DFT results

| Crystal | Symmetry | Functional | Result |
|---|---|---|---|
| Ag5YCa4 | P4/mmm, #123 | r²SCAN | first-neighbor distance r(Y–Ag) 3.09 Å; first-neighbor distance r(Ca–Ag) 3.17 Å |
| CsHoSe2O8 | P-3, #147 | r²SCAN | first-neighbor distance r(Se–O) 1.62 Å; first-neighbor distance r(Ho–O) 2.22 Å; first-neighbor distance r(Cs–O) 3.27 Å |
| Mo3K2O10 | C2/c, #15 | r²SCAN | first-neighbor distance r(Mo–O) 1.71 Å; first-neighbor distance r(K–O) 2.71 Å |
| Al2GaAgSr | Imm2, #44 | r²SCAN | first-neighbor distance r(Ga–Al) 2.58 Å; first-neighbor distance r(Ag–Al) 2.63 Å; first-neighbor distance r(Sr–Ga) 3.34 Å |